DFT results

Ru(C2H5)Cp(CO)2 adsorbed on Ru(10-15) precovered with 5.9 O per nm², 1.69 nm² cell by rev-vdW-DF2 (remark: the layer rearranges into a higher form than its reference, and a lower one may exist; the search may have missed a lower arrangement of the layer) → Bader net charge Q_ads -0.81 e, Δφ on adsorption -0.44 eV, highest harmonic wavenumber of the adsorbate 3143 1/cm
MoCp(NO) adsorbed on Mo(321) by rev-vdW-DF2 (remark: some starts fell apart, so it may be short-lived) → Bader net charge Q_ads -2.34 e, adsorption-induced work function shift Δφ for a surface area of 1.11 nm² per adsorbate -0.32 eV, highest harmonic wavenumber of the adsorbate 2998 1/cm